According to DFT (PBE), the point defect In_{Si} in monoclinic ordered Pt2Ge0.5Si0.5 (C2/m) (1 out of 4) (remark: doubtful) has an energy of substitution of 1.75 eV.

According to DFT (PBEsol), the neutral point defect V_{S} in rock-salt PbS (32-atom host supercell, S-rich regime) (remark: doubtful: it includes the strain energy of another functional's geometry) has a ΔEf of 2.29 eV.